## Te₇Se₅ (P1)
PET-OMat-S+D3(BJ) (machine-learned potential) results
transverse speed of sound in a polycrystal: 1.509 km/s
elastic Debye temperature: 163.2 K

## Ca₄CTeI₂ (C2/m)
DFT (PBE) results
transverse speed of sound in a polycrystal: 2.155 km/s
elastic Debye temperature: 228.3 K